substrate-free ZrO2 film with a thickness of 2 cation layers, cut parallel to the (001) plane of the polar Pca21 crystal, polar c axis, 1 F⁻ adsorbed on the positive surface and 1 O replaced by F on the negative surface per 27 Å² cell, faces labeled by the as-cut polarization by r²SCAN+rVV10 (remark: not checked against measurements; the film left that phase as it relaxed, and what it became depends on the search) -> spacing between cation layers 1 and 2 (counted from the polarization's positive face) 2.273 Å
substrate-free HfO2 film with a thickness of 3 cation layers, cut parallel to the (111) plane of the polar Pca21 crystal, polar c axis, 4 O replaced by 2 F apiece on each surface per 45 Å² cell, faces labeled by the as-cut polarization by r²SCAN+rVV10 (remark: not checked against measurements; the film left that phase as it relaxed, and what it became depends on the search) -> spacing between cation layers 1 and 2 (counted from the polarization's positive face) 3.058 Å, spacing between cation layers 2 and 3 (counted from the polarization's positive face) 3.393 Å
a free-standing (11-20) film of 10 cation layers cut from wurtzite (P63mc) AlN, with 1 HCl taken up on each face per 27 Å² cell by r²SCAN+rVV10 (remark: not checked against measurements) -> spacing between cation layers 1 and 2 (counted from the surface, mean of both faces) 1.466 Å, spacing between cation layers 2 and 3 (counted from the surface, mean of both faces) 1.563 Å, spacing between cation layers 3 and 4 (counted from the surface, mean of both faces) 1.551 Å, spacing between cation layers 4 and 5 (counted from the surface, mean of both faces) 1.550 Å, spacing between cation layers 5 and 6 (counted from the surface, mean of both faces) 1.553 Å
freestanding 10-cation-layer (010) slab cleaved from bulk C2/m β-Ga2O3, indexed with a = 12.2 Å, b = 3.0 Å, c = 5.8 Å, 3 × (O → NH) per 69 Å² on each surface by r²SCAN+rVV10 (remark: not checked against measurements) -> spacing between cation layers 1 and 2 (counted from the surface, mean of both faces) 1.295 Å, spacing between cation layers 2 and 3 (counted from the surface, mean of both faces) 1.646 Å, spacing between cation layers 3 and 4 (counted from the surface, mean of both faces) 1.454 Å, spacing between cation layers 4 and 5 (counted from the surface, mean of both faces) 1.571 Å, spacing between cation layers 5 and 6 (counted from the surface, mean of both faces) 1.475 Å
free-standing α-Al2O3(0001) thin film (corundum, R-3c, 8 cation layers), Miller indices referred to a 4.8 × 4.8 × 13.0 Å cell, 2 H2O adsorbed per 20 Å² surface cell on each side by r²SCAN+rVV10 (remark: not checked against measurements) -> spacing between cation layers 1 and 2 (counted from the surface, mean of both faces) 1.968 Å, spacing between cation layers 2 and 3 (counted from the surface, mean of both faces) 2.214 Å, spacing between cation layers 3 and 4 (counted from the surface, mean of both faces) 2.160 Å, spacing between cation layers 4 and 5 (counted from the surface, mean of both faces) 2.157 Å
substrate-free Hf0.5Zr0.5O2 film with a thickness of 8 cation layers, cut parallel to the (011) plane of the polar Pca21 crystal, [001] polar axis, Hf and Zr on alternating atomic planes, H2O adsorbed on both surfaces at 2 per 37 Å² each by r²SCAN+rVV10 (remark: not checked against measurements; it may have no barrier to the lower form; only metastable) -> spacing between cation layers 1 and 2 (counted from the polarization's positive face) 1.495 Å, spacing between cation layers 2 and 3 (counted from the polarization's positive face) 1.958 Å, spacing between cation layers 3 and 4 (counted from the polarization's positive face) 1.731 Å, spacing between cation layers 4 and 5 (counted from the polarization's positive face) 1.873 Å, spacing between cation layers 5 and 6 (counted from the polarization's positive face) 1.705 Å, spacing between cation layers 6 and 7 (counted from the polarization's positive face) 1.895 Å
free-standing rutile (P42/mnm) TiO2(101) slab with 6 cation layers, 2×1 periodicity, 2 × (oxygen exchanged for NH) on each of the two faces per 50 Å² cell by r²SCAN+rVV10 (remark: not checked against measurements) -> spacing between cation layers 1 and 2 (counted from the surface, mean of both faces) 2.376 Å, spacing between cation layers 2 and 3 (counted from the surface, mean of both faces) 2.484 Å, spacing between cation layers 3 and 4 (counted from the surface, mean of both faces) 2.472 Å
a free-standing (10-10) film of 6 cation layers cut from wurtzite (P63mc) ZnO, 2×1 cell, with 2 × (O replaced by 2 F) on each face per 34 Å² cell by r²SCAN+rVV10 (remark: not checked against measurements) -> spacing between cation layers 1 and 2 (counted from the surface, mean of both faces) 3.063 Å, spacing between cation layers 2 and 3 (counted from the surface, mean of both faces) 2.790 Å, spacing between cation layers 3 and 4 (counted from the surface, mean of both faces) 2.799 Å
substrate-free film of 3 cation planes cut parallel to (110) from a halite-type MgO crystal (Fm-3m), nothing adsorbed on either face by r²SCAN+rVV10 (remark: not checked against measurements) -> spacing between cation layers 1 and 2 (counted from the surface, mean of both faces) 1.383 Å
self-standing CeO2(111) film of 8 cationic layers derived from the bulk Fm-3m fluorite structure, nothing adsorbed on either face by r²SCAN+rVV10 (remark: not checked against measurements) -> spacing between cation layers 1 and 2 (counted from the surface, mean of both faces) 3.111 Å, spacing between cation layers 2 and 3 (counted from the surface, mean of both faces) 3.137 Å, spacing between cation layers 3 and 4 (counted from the surface, mean of both faces) 3.136 Å, spacing between cation layers 4 and 5 (counted from the surface, mean of both faces) 3.136 Å
a free-standing (100) film of 10 cation layers cut from rutile (P42/mnm) SnO2, bare by r²SCAN+rVV10 (remark: not checked against measurements) -> spacing between cation layers 1 and 2 (counted from the surface, mean of both faces) 2.404 Å, spacing between cation layers 2 and 3 (counted from the surface, mean of both faces) 2.378 Å, spacing between cation layers 3 and 4 (counted from the surface, mean of both faces) 2.378 Å, spacing between cation layers 4 and 5 (counted from the surface, mean of both faces) 2.378 Å, spacing between cation layers 5 and 6 (counted from the surface, mean of both faces) 2.378 Å